When a neutral La interstitial in La2Au3Al4Ge in P-4m2 (30-atom cell, from the pure elements) is calculated with MACE-MPA-0 (machine-learned potential), the formation energy E_f is 3.3 eV.

We ran r²SCAN+D3(BJ)+SOC on neutral N(i) in InAl5N3P3 in P3m1, #156 (48-atom supercell, referenced to the pure elements) and found that its formation energy E_f is -1.2 eV.

We ran r²SCAN+D3(BJ)-ATM on a neutral Cu interstitial in Ag6TaNbS8 in P-4m2 (32-atom cell, from the pure elements) (remark: doubtful: it includes the strain energy of another functional's geometry) and found that its formation energy E_f is 1.2 eV.

When a neutral V-on-Hf antisite (next to 1 C and 5 N) in Hf3VCN3 in Amm2 (32-atom cell, from the pure elements) is calculated with r²SCAN+rVV10 (remark: doubtful: it includes the strain energy of another functional's geometry), the formation energy E_f is 1.7 eV.

When a neutral Ir vacancy in RuIrO4 in Cmmm (24-atom cell, from the pure elements) is calculated with OFR2 (remark: doubtful: it includes the strain energy of another functional's geometry), the formation energy E_f is 3.1 eV.

When neutral V(Hf) (site 1 of 3) in Hf3Zr4CN6 in P1, #1 (28-atom supercell, referenced to the pure elements) is calculated with PET-MAD-S 1.6 (machine-learned potential), the formation energy E_f is 2.4 eV.

We ran r²SCAN on a neutral S-on-Se antisite in K2Li2SSe in P4mm (24-atom cell, from the pure elements) and found that its formation energy E_f is -0.1 eV.

When neutral V(Te) (site 2 of 4) in TiMo3Te8 in Pmm2, #25 (24-atom supercell, referenced to the pure elements) is calculated with PET-MAD-S 1.6 (machine-learned potential) (remark: doubtful: it includes the strain energy of another functional's geometry), the formation energy E_f is 2.9 eV.

When neutral V(Yb) in anti-Th3P4-type Yb4As3 (28-atom supercell, As-rich conditions) is calculated with PBEsol, the formation energy E_f is 1.9 eV.

When a neutral In-on-Sn antisite (next to 3 Ag, 3 In and 6 Sn) in Ag3In7Sn2 in P3m1 (36-atom cell, from the pure elements) is calculated with N12 (remark: doubtful: it includes the strain energy of another functional's geometry), the formation energy E_f is 0.2 eV.

We ran vdW-DF3-opt2 on a neutral Rh-on-Mg antisite in MgHfRh4Zn2 in P4/mmm (32-atom cell, from the pure elements) (remark: doubtful: it includes the strain energy of another functional's geometry) and found that its formation energy E_f is 1.9 eV.

We ran r²SCAN on neutral V(Sn) (6-fold site) in a sheet of ditin trisulfide (30-atom supercell, S-rich conditions) and found that its formation energy E_f is 1.2 eV.

We ran LDA on neutral V(Mg) (next to 1 Ca, 10 Mg and 1 Zr) in CaMg14Zr in P-6m2, #187 (32-atom supercell, referenced to the pure elements) (remark: doubtful: it includes the strain energy of another functional's geometry) and found that its formation energy E_f is 0.9 eV.

When neutral N(i) in HfPt7 in C2/m, #12 (32-atom supercell, Pt-rich conditions) is calculated with r²SCAN, the formation energy E_f is 2.9 eV.

When neutral vanadium on the Mn site in VWMoMn in F-43m, #216 (32-atom supercell, referenced to the pure elements) is calculated with r²SCAN+rVV10 (remark: doubtful: the cells may be in different spin or electronic states, so their differences needn't come from the stated change), the formation energy E_f is -1.1 eV.

We ran r²SCAN+D3(BJ)-ATM on neutral Ag(i) in MgY4Ag5 in P4/mmm, #123 (40-atom supercell, referenced to the pure elements) (remark: doubtful) and found that its formation energy E_f is 1.8 eV.

When neutral S(Sn) (site 2 of 2) in ordered TaSnS3.5Se0.5 in P3m1, #156 (48-atom supercell, referenced to the pure elements) is calculated with optB88-vdW (remark: doubtful: it includes the strain energy of another functional's geometry), the formation energy E_f is 1.8 eV.

We ran r²SCAN on neutral O(i) in Cu2NiSnO4 in P2/m, #10 (32-atom supercell, referenced to the pure elements) and found that its formation energy E_f is -0.6 eV.

We ran GAM on neutral Au(As) in SrAu4As2 in P4_2/mnm, #136 (28-atom supercell, referenced to the pure elements) (remark: doubtful: it includes the strain energy of another functional's geometry) and found that its formation energy E_f is 0.0 eV.

When neutral V(Zn) (site 4 of 5) in MgZn5S3Te3 in P3m1, #156 (36-atom supercell, referenced to the pure elements) is calculated with MS1 (remark: doubtful: it includes the strain energy of another functional's geometry), the formation energy E_f is 2.1 eV.

When a neutral Co vacancy in Co2Pd3 in R-3m (35-atom cell, Pd-rich) is calculated with MACE-MPA-0 (machine-learned potential), the formation energy E_f is 1.6 eV.

We ran SevenNet-l3i5 (machine-learned potential) on a neutral Zn vacancy (site 1 of 3) in CdHgZn3Te5 in P1 (30-atom cell, from the pure elements) and found that its formation energy E_f is 1.4 eV.

We ran vdW-DF2 on a neutral O vacancy in LiH3N3C3O3Cl in R3m (28-atom cell, from the pure elements) (remark: doubtful: it includes the strain energy of another functional's geometry) and found that its formation energy E_f is 3.8 eV.

When neutral Mg(i) in Ca3Mg7Ag4 in C2/m, #12 (42-atom supercell, referenced to the pure elements) is calculated with MACE-MPA-0 (machine-learned potential), the formation energy E_f is 0.7 eV.